Relaxed structures from a DFT study of O on Si's site at the perfect screw dislocation in Si (Fd-3m)

They can include metastable forms and reference structures, such as a clean host or a free molecule. Learned potentials proposed many of the starting structures, and made any amorphous part.

The defect in the dipole's cell (OSi575), relaxed in r2SCAN:
576
Lattice="20.3435 -18.8596 1.9249 19.8426 18.8596 -1.9245 0 0 15.3992" pbc="T T T"
Si 28.894 9.806 -0.948
Si 13.273 6.64 -0.651
Si 13.272 9.004 -0.73
Si 26.665 9.046 -0.74
Si 15.5 9.783 -0.563
Si 24.411 13.002 -0.569
Si 17.763 5.88 -0.469
Si 24.45 5.912 -0.539
Si 19.984 6.683 -0.456
Si 19.973 9.039 -0.495
Si 22.197 9.84 -0.535
Si 15.496 12.139 -0.527
Si 22.187 12.199 -0.479
Si 17.718 12.936 -0.443
Si 17.791 3.525 -0.331
Si 17.695 15.291 -0.304
Si 19.909 16.103 -0.279
Si 15.731 0.368 -0.038
Si 32.526 0.366 0.047
Si 39.076 0.389 0.039
Si 19.854 18.454 -0.013
Si 5.592 0.44 0.088
Si 28.875 0.545 0.233
Si 24.654 -3.497 0.371
Si 13.5 -2.811 0.357
Si 5.486 2.785 0.362
Si 34.553 3.502 0.428
Si 26.877 -2.684 0.506
Si 11.316 -3.703 0.645
Si 32.343 2.694 0.572
Si 7.718 3.512 0.606
Si 11.305 -6.023 0.723
Si 7.712 5.888 0.695
Si 29.147 -6.648 0.805
Si 30.016 6.688 0.879
Si 9.925 9.027 0.947
Si 30.022 9.041 0.94
Si 9.054 -6.693 1.049
Si 9.926 6.661 1.034
Si 31.353 -5.846 1.132
Si 31.349 -3.461 1.197
Si 27.752 3.695 1.247
Si 27.766 6.01 1.179
Si 12.157 9.783 1.16
Si 25.552 9.833 1.236
Si 12.203 2.684 1.341
Si 14.405 5.861 1.325
Si 25.547 12.201 1.302
Si 6.757 -2.668 1.387
Si 16.631 6.652 1.431
Si 23.331 6.699 1.396
Si 16.621 9.01 1.382
Si 23.322 9.057 1.371
Si 18.845 9.807 1.43
Si 14.378 12.916 1.391
Si 4.54 -3.493 1.51
Si 33.589 -2.786 1.542
Si 25.573 2.795 1.522
Si 14.422 3.499 1.478
Si 21.108 5.901 1.474
Si 18.832 12.164 1.479
Si 21.053 12.964 1.472
Si 10.281 -0.549 1.603
Si 18.917 2.738 1.626
Si 21.132 3.545 1.6
Si 21.019 15.318 1.62
Si 25.535 0.435 1.796
Si 16.779 -0.427 1.943
Si 23.36 -0.378 1.889
Si 2.2 0.412 1.927
Si 12.402 0.358 1.878
Si 18.987 0.387 1.885
Si 33.55 -0.454 1.956
Si 6.666 -0.342 2.038
Si 35.749 0.371 1.972
Si 19.165 -16.119 2.202
Si 21.375 -15.305 2.215
Si 21.281 -3.535 2.192
Si 16.827 -2.781 2.178
Si 23.493 -2.719 2.229
Si 21.353 -12.949 2.339
Si 19.092 -6.694 2.334
Si 21.31 -5.889 2.337
Si 14.616 -3.586 2.288
Si 35.673 2.716 2.301
Si 4.362 3.573 2.29
Si 16.897 -12.206 2.388
Si 23.57 -12.146 2.408
Si 16.883 -9.851 2.431
Si 23.569 -9.788 2.434
Si 19.104 -9.05 2.382
Si 14.631 -5.941 2.422
Si 14.676 -13.002 2.488
Si 25.792 -6.624 2.494
Si 28.045 -3.489 2.545
Si 10.152 -2.774 2.514
Si 12.416 -9.085 2.636
Si 25.788 -8.979 2.564
Si 12.417 -6.738 2.637
Si 31.169 3.494 2.599
Si 28.028 -5.856 2.673
Si 8.81 2.868 2.653
Si 31.159 5.857 2.723
Si 28.825 0.564 2.781
Si 8.704 0.562 2.933
Si 28.893 9.832 2.918
Si 7.934 -5.873 3.042
Si 11.057 5.855 3.029
Si 32.503 -6.723 3.061
Si 28.916 2.868 3.073
Si 13.274 9.008 3.139
Si 7.944 -3.502 3.16
Si 30.255 -2.753 3.163
Si 11.059 3.487 3.175
Si 13.281 6.645 3.212
Si 26.661 6.72 3.161
Si 26.663 9.073 3.151
Si 24.44 5.93 3.324
Si 15.501 9.787 3.294
Si 22.196 9.83 3.313
Si 15.49 12.144 3.334
Si 24.413 12.983 3.272
Si 24.452 3.577 3.441
Si 17.758 5.872 3.379
Si 19.981 6.674 3.391
Si 19.972 9.031 3.352
Si 22.187 12.188 3.368
Si 17.71 12.942 3.415
Si 34.711 -3.591 3.458
Si 3.388 -2.726 3.497
Si 15.563 2.708 3.463
Si 22.243 2.768 3.549
Si 17.784 3.516 3.516
Si 36.923 -2.783 3.566
Si 17.679 15.299 3.561
Si 19.893 16.105 3.583
Si 26.782 -0.34 3.678
Si 3.231 -0.385 3.847
Si 20.098 -0.401 3.836
Si 36.891 -0.433 3.845
Si 15.606 0.363 3.82
Si 22.287 0.417 3.794
Si 13.38 -0.455 3.926
Si 5.398 0.432 3.914
Si 39.09 0.383 3.875
Si 19.806 18.453 3.88
Si 32.517 0.36 3.951
Si 22.497 -16.097 4.114
Si 17.946 -3.567 4.116
Si 20.156 -2.753 4.085
Si 30.39 -0.547 4.112
Si 18.044 -15.338 4.164
Si 24.634 -3.486 4.215
Si 13.488 -2.8 4.207
Si 5.469 2.791 4.217
Si 18.016 -12.982 4.292
Si 24.689 -12.933 4.335
Si 20.235 -12.177 4.275
Si 20.224 -9.82 4.309
Si 22.446 -9.016 4.344
Si 15.755 -6.723 4.334
Si 22.437 -6.657 4.287
Si 17.972 -5.922 4.252
Si 26.854 -2.666 4.321
Si 34.527 3.492 4.284
Si 15.76 -9.079 4.372
Si 24.659 -5.849 4.374
Si 32.307 2.687 4.435
Si 13.546 -12.234 4.457
Si 26.911 -12.15 4.499
Si 13.542 -9.883 4.514
Si 26.91 -9.795 4.505
Si 11.257 -3.524 4.461
Si 7.655 3.683 4.494
Si 11.265 -5.899 4.562
Si 7.668 6.003 4.562
Si 29.138 -9.042 4.744
Si 29.144 -6.685 4.661
Si 30.023 6.648 4.711
Si 9.927 9.025 4.801
Si 30.021 9.012 4.78
Si 9.05 -6.666 4.913
Si 9.921 6.668 4.882
Si 31.396 -6.019 4.977
Si 31.413 -3.703 5.022
Si 27.805 5.88 5.033
Si 12.156 9.777 5.043
Si 27.807 3.509 5.11
Si 25.539 9.853 5.105
Si 6.77 -2.702 5.207
Si 12.214 2.653 5.221
Si 14.407 5.843 5.181
Si 16.625 9.003 5.233
Si 23.316 9.059 5.228
Si 25.534 12.211 5.167
Si 4.55 -3.516 5.348
Si 14.433 3.478 5.337
Si 21.101 5.904 5.328
Si 16.632 6.644 5.282
Si 23.321 6.703 5.258
Si 18.85 9.804 5.279
Si 18.841 12.161 5.325
Si 14.37 12.922 5.258
Si 21.063 12.966 5.318
Si 33.589 -2.816 5.389
Si 25.576 2.783 5.362
Si 8.688 0.532 5.455
Si 18.91 2.739 5.476
Si 21.124 3.549 5.456
Si 21.036 15.323 5.462
Si 25.655 0.436 5.601
Si 6.571 -0.376 5.741
Si 16.78 -0.429 5.749
Si 23.438 -0.376 5.724
Si 18.973 0.386 5.716
Si 33.646 -0.47 5.795
Si 2.178 0.408 5.836
Si 35.81 0.353 5.824
Si 12.301 0.326 5.874
Si 21.275 -3.533 6.042
Si 16.822 -2.781 6.019
Si 19.171 -16.125 6.05
Si 21.381 -15.317 6.063
Si 14.613 -3.592 6.133
Si 23.485 -2.718 6.078
Si 35.675 2.697 6.14
Si 4.353 3.569 6.149
Si 21.356 -12.96 6.189
Si 16.887 -12.211 6.24
Si 19.1 -9.051 6.235
Si 19.089 -6.695 6.187
Si 21.307 -5.889 6.188
Si 14.667 -13.012 6.345
Si 23.574 -12.158 6.258
Si 16.879 -9.854 6.283
Si 23.564 -9.802 6.283
Si 25.778 -6.659 6.335
Si 14.63 -5.947 6.263
Si 25.789 -9.02 6.407
Si 12.407 -6.732 6.439
Si 27.993 -3.511 6.359
Si 8.821 2.757 6.361
Si 12.408 -9.089 6.457
Si 28.001 -5.875 6.511
Si 10.161 -2.883 6.508
Si 31.128 3.467 6.471
Si 30.349 -0.596 6.605
Si 31.137 5.838 6.577
Si 30.245 -2.903 6.848
Si 10.267 -0.577 6.782
Si 28.894 9.802 6.761
Si 7.917 -5.867 6.906
Si 11.042 5.853 6.875
Si 32.498 -6.731 6.966
Si 7.914 -3.5 7.042
Si 28.907 2.74 7.04
Si 11.03 3.484 6.999
Si 26.676 6.677 6.988
Si 13.28 8.982 6.995
Si 26.668 9.038 6.985
Si 13.277 6.624 7.063
Si 15.503 9.779 7.143
Si 24.413 13.001 7.135
Si 17.764 5.878 7.233
Si 24.447 5.914 7.17
Si 19.985 6.68 7.247
Si 19.974 9.037 7.207
Si 22.198 9.838 7.169
Si 15.5 12.137 7.18
Si 22.189 12.197 7.222
Si 34.683 -3.581 7.331
Si 3.413 -2.727 7.335
Si 15.581 2.712 7.325
Si 24.465 3.561 7.295
Si 17.721 12.935 7.259
Si 36.895 -2.78 7.436
Si 22.248 2.762 7.397
Si 17.793 3.524 7.373
Si 17.696 15.29 7.397
Si 19.908 16.104 7.42
Si 26.609 -0.387 7.632
Si 22.292 0.409 7.62
Si 13.57 -0.451 7.745
Si 3.372 -0.382 7.696
Si 20.083 -0.403 7.674
Si 32.342 0.281 7.669
Si 15.735 0.368 7.664
Si 19.846 18.456 7.678
Si 36.79 -0.438 7.77
Si 5.596 0.439 7.789
Si 39.004 0.376 7.763
Si 28.727 0.501 7.843
Si 20.149 -2.754 7.935
Si 22.483 -16.097 7.98
Si 18.04 -15.344 8.007
Si 17.938 -3.564 7.965
Si 18.013 -12.99 8.139
Si 20.23 -12.185 8.121
Si 22.426 -6.671 8.136
Si 17.963 -5.922 8.103
Si 24.608 -3.517 8.055
Si 13.502 -2.811 8.059
Si 5.487 2.785 8.064
Si 34.52 3.46 8.118
Si 24.686 -12.935 8.196
Si 20.22 -9.829 8.158
Si 15.751 -9.085 8.223
Si 22.439 -9.026 8.192
Si 15.744 -6.727 8.186
Si 24.646 -5.872 8.217
Si 26.816 -2.708 8.17
Si 32.309 2.621 8.248
Si 13.525 -12.236 8.307
Si 11.317 -3.704 8.347
Si 7.719 3.512 8.307
Si 26.901 -12.134 8.398
Si 13.523 -9.87 8.361
Si 26.902 -9.785 8.383
Si 11.305 -6.024 8.426
Si 7.711 5.888 8.397
Si 29.128 -6.684 8.503
Si 29.137 -9.042 8.595
Si 30.023 6.644 8.572
Si 30.023 9.009 8.637
Si 9.925 6.661 8.738
Si 9.924 9.027 8.652
Si 9.055 -6.695 8.754
Si 31.344 -5.927 8.837
Si 31.328 -3.566 8.877
Si 27.793 5.917 8.902
Si 12.154 9.785 8.875
Si 25.553 9.833 8.947
Si 12.204 2.683 9.044
Si 27.811 3.569 8.989
Si 14.407 5.855 9.036
Si 25.547 12.201 9.008
Si 6.76 -2.667 9.086
Si 16.633 6.649 9.133
Si 23.332 6.697 9.106
Si 16.625 9.006 9.084
Si 23.323 9.055 9.075
Si 18.847 9.806 9.131
Si 14.376 12.926 9.091
Si 4.543 -3.494 9.21
Si 25.585 2.775 9.225
Si 14.424 3.495 9.184
Si 21.11 5.899 9.179
Si 18.837 12.162 9.178
Si 21.056 12.965 9.17
Si 33.529 -2.788 9.258
Si 10.285 -0.548 9.304
Si 18.92 2.736 9.331
Si 21.134 3.542 9.309
Si 21.026 15.319 9.315
Si 25.512 0.422 9.511
Si 16.782 -0.43 9.648
Si 23.343 -0.389 9.604
Si 2.195 0.415 9.62
Si 12.405 0.357 9.579
Si 18.99 0.385 9.595
Si 33.244 -0.475 9.749
Si 6.674 -0.341 9.736
Si 35.549 0.336 9.722
Si 19.141 -16.129 9.91
Si 21.357 -15.314 9.919
Si 21.269 -3.544 9.894
Si 16.828 -2.784 9.88
Si 23.479 -2.732 9.931
Si 21.342 -12.958 10.042
Si 19.083 -6.705 10.035
Si 21.301 -5.899 10.038
Si 14.617 -3.591 9.989
Si 35.617 2.686 10.012
Si 4.363 3.578 9.989
Si 16.878 -12.227 10.087
Si 23.561 -12.154 10.109
Si 16.872 -9.868 10.131
Si 23.56 -9.796 10.134
Si 19.093 -9.062 10.082
Si 14.629 -5.947 10.123
Si 14.655 -13.036 10.183
Si 25.774 -6.635 10.19
Si 27.963 -3.514 10.2
Si 10.152 -2.773 10.214
Si 12.412 -9.101 10.335
Si 25.779 -8.987 10.263
Si 12.415 -6.749 10.337
Si 28.873 0.242 10.288
Si 31.182 3.431 10.298
Si 28.009 -5.873 10.361
Si 8.813 2.87 10.353
Si 31.156 5.809 10.422
O 30.003 -0.955 10.628
Si 8.71 0.564 10.633
Si 28.896 9.819 10.611
Si 7.935 -5.872 10.743
Si 30.127 -2.636 10.657
Si 11.059 5.858 10.731
Si 32.499 -6.718 10.777
Si 29.008 2.603 10.786
Si 13.272 9.017 10.847
Si 26.671 9.049 10.848
Si 7.945 -3.501 10.861
Si 11.061 3.49 10.876
Si 13.28 6.65 10.918
Si 26.679 6.685 10.859
Si 24.451 5.916 11.026
Si 15.502 9.79 10.991
Si 22.195 9.832 11.014
Si 15.493 12.146 11.027
Si 24.41 12.991 10.97
Si 24.473 3.56 11.148
Si 17.759 5.871 11.08
Si 19.98 6.675 11.092
Si 19.972 9.031 11.053
Si 22.188 12.19 11.068
Si 17.714 12.943 11.11
Si 34.703 -3.576 11.154
Si 3.393 -2.722 11.192
Si 15.564 2.703 11.166
Si 17.783 3.514 11.217
Si 17.69 15.299 11.25
Si 36.92 -2.781 11.262
Si 22.256 2.761 11.254
Si 19.902 16.108 11.274
Si 26.804 -0.396 11.364
Si 3.239 -0.38 11.533
Si 20.106 -0.404 11.548
Si 36.864 -0.428 11.513
Si 15.606 0.359 11.522
Si 22.3 0.411 11.518
Si 19.827 18.458 11.548
Si 13.38 -0.457 11.627
Si 5.405 0.437 11.606
Si 39.075 0.387 11.552
Si 22.496 -16.094 11.812
Si 17.948 -3.571 11.82
Si 20.159 -2.757 11.792
Si 18.004 -15.362 11.866
Si 24.612 -3.507 11.919
Si 13.488 -2.803 11.907
Si 5.474 2.797 11.914
Si 17.994 -13.002 11.993
Si 24.692 -12.926 12.035
Si 20.218 -12.19 11.975
Si 20.214 -9.832 12.01
Si 22.437 -9.026 12.045
Si 15.752 -6.732 12.035
Si 22.429 -6.668 11.988
Si 17.969 -5.927 11.954
Si 26.828 -2.701 12.021
Si 32.197 0.323 12.025
Si 34.491 3.463 12
Si 15.753 -9.091 12.072
Si 24.65 -5.862 12.076
Si 13.537 -12.26 12.155
Si 26.915 -12.137 12.199
Si 13.536 -9.903 12.214
Si 26.917 -9.778 12.205
Si 11.256 -3.528 12.16
Si 32.245 2.686 12.211
Si 7.659 3.692 12.191
Si 11.265 -5.904 12.26
Si 7.673 6.013 12.26
Si 29.146 -9.011 12.441
Si 29.148 -6.644 12.352
Si 30.029 6.634 12.405
Si 9.929 9.049 12.496
Si 30.022 9.001 12.474
Si 9.05 -6.675 12.609
Si 31.37 -5.859 12.621
Si 31.365 -3.484 12.626
Si 9.924 6.686 12.579
Si 27.829 5.819 12.715
Si 12.143 9.845 12.72
Si 27.864 3.422 12.787
Si 25.538 9.858 12.789
Si 6.77 -2.698 12.905
Si 12.213 2.652 12.92
Si 14.407 5.842 12.879
Si 16.625 9.005 12.93
Si 23.317 9.058 12.924
Si 25.533 12.215 12.859
Si 14.374 12.933 12.944
Si 4.55 -3.509 13.046
Si 14.432 3.477 13.036
Si 21.102 5.903 13.026
Si 16.631 6.646 12.98
Si 23.323 6.7 12.952
Si 18.849 9.806 12.977
Si 18.841 12.164 13.023
Si 21.062 12.969 13.017
Si 33.597 -2.761 13.081
Si 25.613 2.761 13.063
Si 8.687 0.535 13.154
Si 18.911 2.737 13.175
Si 21.125 3.548 13.153
Si 21.037 15.326 13.16
Si 25.734 0.419 13.32
Si 6.57 -0.373 13.439
Si 16.779 -0.432 13.45
Si 23.491 -0.38 13.435
Si 18.971 0.385 13.419
Si 2.193 0.414 13.517
Si 35.881 0.389 13.509
Si 33.731 -0.425 13.554
Si 12.298 0.326 13.572
Si 19.164 -16.123 13.744
Si 16.822 -2.784 13.719
Si 21.378 -15.313 13.758
Si 14.612 -3.595 13.832
Si 21.285 -3.533 13.751
Si 23.501 -2.721 13.794
Si 35.69 2.721 13.843
Si 4.359 3.576 13.844
Si 21.358 -12.956 13.886
Si 16.874 -12.223 13.943
Si 19.095 -9.056 13.935
Si 19.089 -6.698 13.888
Si 21.31 -5.889 13.891
Si 23.578 -12.149 13.957
Si 16.873 -9.862 13.984
Si 23.572 -9.791 13.983
Si 25.798 -6.633 14.038
Si 14.629 -5.95 13.962
Si 14.648 -13.03 14.052
Si 25.8 -9 14.108
Si 12.406 -6.736 14.137
Si 28.029 -3.45 14.063
Si 8.822 2.76 14.058
Si 12.407 -9.095 14.154
Si 28.025 -5.827 14.212
Si 10.159 -2.883 14.206
Si 31.121 3.528 14.213
Si 30.617 -0.42 14.337
Si 31.14 5.883 14.299
Si 30.279 -2.737 14.525
Si 10.264 -0.576 14.48
Si 32.475 -6.637 14.627
Si 7.917 -5.867 14.6
Si 11.042 5.858 14.569
Si 26.672 6.689 14.642
Si 7.912 -3.5 14.739
Si 11.03 3.488 14.695
Si 28.92 2.776 14.791
Si 34.699 -3.577 15.004
Si 3.412 -2.724 15.033
Si 15.579 2.711 15.022
Si 24.47 3.556 14.979
Si 36.915 -2.775 15.12
Si 22.252 2.762 15.088
Si 22.305 0.409 15.309
Si 13.566 -0.451 15.443
Si 3.368 -0.38 15.392
Si 20.091 -0.402 15.368
Si 26.736 -0.36 15.368
Si 36.892 -0.429 15.427
Si 20.152 -2.752 15.637
Si 22.49 -16.091 15.672
Si 18.054 -15.327 15.706
Si 17.941 -3.562 15.665
Si 18.022 -12.976 15.838
Si 20.239 -12.174 15.819
Si 22.442 -6.658 15.837
Si 17.966 -5.918 15.802
Si 24.693 -12.927 15.893
Si 20.228 -9.819 15.856
Si 15.755 -9.077 15.923
Si 22.449 -9.015 15.892
Si 15.747 -6.721 15.885
Si 24.665 -5.855 15.922
Si 13.531 -12.218 16.014
Si 26.908 -12.122 16.096
Si 13.528 -9.857 16.062
Si 26.913 -9.769 16.082
Si 29.147 -9.015 16.294
